DFT results

When Zr₃HfN (Pm3̄m, cubic) is calculated with BEEF-vdW, the calculated E_g is 0.00 eV.

We ran M08-HX on BiScSb2S6 (R3m) and found that its calculated E_g is 3.35 eV.

When In₄P₃Bi (P4̄3m, cubic) is calculated with revPBE0, the calculated E_g is 0.83 eV.

Measurements on unstrained HfSiO4 (amorphous) find a band gap of 6.0 eV. When scheelite-type hafnium(IV) silicate ((110) plane strained biaxially by -2.4%) is calculated with DFT-HSE06, the calculated E_g is 6.74 eV.

When MnCa₂O₃ (Immm, orthorhombic) is calculated with DFT-HSE06, the calculated E_g is 0.00 eV.

When beta-magnesium pyrovanadate is calculated with HISS, the calculated E_g is 5.02 eV.

When InSc₃N₄ (Pmmm, orthorhombic) is calculated with DFT-r2SCAN, the calculated E_g is 1.11 eV.

When ZnFeLa₂O₆ (R3̄, rhombohedral) (P = 10 GPa) is calculated with DFT-PBEsol, the calculated E_g is 0.00 eV.

When Ga₂Hf₆C (P4/mmm, tetragonal) is calculated with HSE12s, the calculated E_g is 0.00 eV.

We ran DFT-HSE06 on VCu₂AgSe₄ (P4̄2m, tetragonal) and found that its calculated E_g is 1.65 eV.

We ran DFT-PBEsol on TaNbV2C2 (P3m1) and found that its calculated E_g is 0.00 eV.

We ran r2SCANh on ScGaGe₂O₇ (C2, monoclinic) and found that its calculated E_g is 5.14 eV.